First-principles data

hexagonal PdTe | r²SCAN | density: 8.94 g/cm³ | energy above competing phases: 23 meV/atom | cohesive energy: 3.54 eV/atom | states at Fermi level: 0.53 per eV per atom; vs experiment: density = 9.18 g/cm³ (kotulskite, nickeline type), cohesive energy = 626 kJ/mol, or 3.24 eV per atom (heats of formation)
monoclinic Cd2In6Sn2AsP9 (space group C2, monoclinic) | HSE06 | theoretical least direct gap: 1.14 eV
monoclinic Be2AlVO6 (space group C2, monoclinic) | r²SCAN | theoretical least direct gap: 1.96 eV
hexagonal Nb4As3N(10-17) surface (space group P63/mmc, hexagonal) | r²SCAN | surface energy: 1.69 J/m2
rhombohedral CaCdS2 (space group R-3m, rhombohedral) | r2SCAN+rVV10 | net moment: 0.00 μB/atom
hexagonal IrO3 (space group P6322, hexagonal) | HSE06 | theoretical band gap: 0.00 eV
orthorhombic Hf3O3N2 (space group Cmcm, orthorhombic) | r2SCANh | theoretical band gap: 4.49 eV
rhombohedral Li2MnF6 (space group R3, rhombohedral) | r2SCAN+U (remark: the magnetic order is undecided) | largest atomic moment: 2.49 μB | magnetisation: 0.37 T | lead of parallel spins over the best other order: 0.0 meV per magnetic atom
orthorhombic MnCd2 (space group Immm, orthorhombic) | r²SCAN | bulk modulus: 67 GPa
orthorhombic Ta3NbC4 (space group Cmmm, orthorhombic) | Eliashberg theory (on r2SCAN's linear response, with PBEsol's spin-orbit correction) | coherence length without defects in r2SCAN, with any correction for spin-orbit coupling: 49 nm | product of λ and the phonons' mean square energy in r2SCAN, with any correction for spin-orbit coupling: 1246 meV² | logarithmic mean energy of the phonons that couple: 21.5 meV
rhombohedral TlF3 (space group R-3c, rhombohedral) | HSE06 | theoretical least direct gap: 3.53 eV
BeGa2S4 (space group I-4) | r2SCAN+rVV10 | volume: 18.9 Å³/atom
cubic Ba6ThO8 (space group Fm-3m, cubic) | r²SCAN | electronic permittivity by r2SCAN: 3.57
trigonal Si5C2N4(10-10) surface (space group P31m, trigonal) | r²SCAN (remark: may be polar) | surface energy: 3.19 J/m2
monoclinic InSb2S4I (space group C2/m, monoclinic) | HSE06 | theoretical band gap: 1.43 eV
wurtzite LaN (space group P63mc) | r2SCAN, of the electrons alone, at long wavelengths | birefringence: 0.031 | refractive index: 2.559
orthorhombic CdP2 (space group Pna21, orthorhombic) | HSEsol | theoretical band gap: 2.04 eV; vs experiment: CdP2 (phase not stated): band gap = 1.93 eV (approximate)
rhombohedral Y2InTe4 (space group R3m, rhombohedral), spin polarization neglected | vdW-DF3-opt2 | volume: 33.5 Å³/atom
triclinic NaAg3Ti2Se6 (space group P1, triclinic) | r2SCAN+rVV10 | density: 5.88 g/cm³ | energy above competing phases: 59 meV/atom | cohesive energy: 3.87 eV/atom
3R-CuAlO2 | r2SCANh | theoretical least direct gap: 3.67 eV | density: 5.17 g/cm³ | energy above competing phases: -33 meV/atom; vs experiment: density = 5.06 g/cm³ (delafossite)
tetragonal AgAuGa2Te4 (space group I-4, tetragonal), temperature: 300, mass of: Au, mass: 107.9 | Boltzmann equation in r2SCAN+rVV10, with Au's mass set to 107.9 | mean lattice thermal conductivity at 300 K by the Boltzmann equation in r2SCAN, with one element's mass changed: 0.73 W/(m K) | lattice thermal conductivity in its best direction at 300 K by the Boltzmann equation in r2SCAN, with one element's mass changed: 0.77 W/(m K) | lattice thermal conductivity in its worst direction at 300 K by the Boltzmann equation in r2SCAN, with one element's mass changed: 0.66 W/(m K) | ratio of the best direction's lattice thermal conductivity to the worst's at 300 K by the Boltzmann equation in r2SCAN, with one element's mass changed: 1.16 | mean lattice thermal conductivity with one isotope of each element at 300 K by the Boltzmann equation in r2SCAN, with one element's mass changed: 0.74 W/(m K) | mean width of the phonons, as a share of their frequency, at 300 K by the Boltzmann equation in r2SCAN, with one element's mass changed: 6.93 %
triclinic VMo3O11F (space group P1, triclinic) | Meep, on r2SCAN+U with the gap of HSE06 | wire-grid extinction ratio at 248 nm: 44.7 dB | wire-grid transmittance at 248 nm: 38 %
pyrochlore Y2Ge2O7(331) surface (space group Fd-3m, cubic) | r²SCAN (remark: may be polar) | surface energy: 1.62 J/m2
orthorhombic YbBe8As2P4(001) surface (space group Immm, orthorhombic) | r²SCAN (remark: may be polar) | surface energy: 1.65 J/m2